Crystal	Space group	Method	Result
Sn$_{5}$SbTe$_{4}$	I4/mmm, tetragonal	r²SCAN+rVV10	occupied Sb 5p band centre relative to E$_{F}$ -2.69 eV; Te 5s PDOS per atom integrated over occupied states 1.8; occupied Te 5s band centre relative to E$_{F}$ -11.53 eV; Te 5p PDOS per atom integrated over occupied states 4.3; occupied Te 5p band centre relative to E$_{F}$ -3.08 eV
KYbGeSe4	P21	r²SCAN+rVV10	occupied Ge 4s band centre relative to E$_{F}$ -9.37 eV; Ge 4p PDOS per atom integrated over occupied states 2.3; Se 4p PDOS per atom integrated over occupied states 4.6; occupied Se 4p band centre relative to E$_{F}$ -1.93 eV
DyNi4As2	P42/mnm	r²SCAN	occupied As 4p band centre relative to E$_{F}$ -4.79 eV
La6SbP4	Cmcm	r²SCAN+rVV10	occupied Sb 5p band centre relative to E$_{F}$ -2.40 eV; P 3p PDOS per atom integrated over occupied states 3.8; occupied P 3p band centre relative to E$_{F}$ -2.47 eV